First-principles data

1. the gas-phase silylation Sn(CH3)4 + SiH4 → Sn(SiH3)(CH3)3 + CH4: ωB97X-D3(BJ) r(Sn–Si) for the bond formed in the first product 2.54 Å, Sn-Si Mayer BO (bond formed, product 1) 0.88, Hirshfeld partial charge on the Sn atom of the first product 0.41 e, distance between the newly bonded H and C atoms in the second product 1.10 Å, Mayer bond order of the new H-C bond in the second product 1.00